With PET-MAD-S 1.6 (machine-learned potential), we obtain for Ti₃W₃Al₂C₄ (space group P3m1) a polycrystalline shear modulus in the Voigt-Reuss-Hill approximation of 119.3 GPa, a polycrystalline Young's modulus (Hill) of 296.9 GPa, a second-order elastic constant C11 of 319.9 GPa, a second-order elastic constant C12 of 98.99 GPa, a second-order elastic constant C13 of 140.4 GPa and a second-order elastic constant C33 of 351.8 GPa.